Q: What does HSE06 give for N_O point defect close to the interface of amorphous HfO2 on amorphous InGa3Zn2O8 (1.1 Å from interface 1 in a-HfO2, coordinated by 3 Hf) (remark: one site in one model; a metastable level; includes a wider rearrangement of the stack; not converged with the cell's size; this method missed its lab check)?
A: The +3/+2 CTL referenced to the VBM of amorphous HfO2 is 2.23 eV, the separation between the amorphous HfO2 conduction-band edge and the +3/+2 trap level, EC − Et is 3.33 eV, the +2/+1 CTL referenced to the VBM of amorphous InGa3Zn2O8 is 2.41 eV, the separation between the amorphous InGa3Zn2O8 conduction-band edge and the +2/+1 trap level, EC − Et is 0.45 eV, the +2/+1 CTL referenced to the VBM of amorphous HfO2 is 1.85 eV and the separation between the amorphous HfO2 conduction-band edge and the +2/+1 trap level, EC − Et is 3.70 eV.

Q: What does HSE06 give for Al substituting for Si in zircon-type ZrSiO4 (net magnetization 2 μB (q = +1), 1 μB (q = 0)) (remark: the same atoms are lower as another defect; from an extrapolated curve; such values missed their lab check)?
A: The reorganisation energy λ for q = +1, starting at the q = 0 equilibrium geometry is 0.96 eV and the electron–phonon coupling strength (Huang–Rhys factor) in charge state +1, from the geometry of charge state 0 is 22.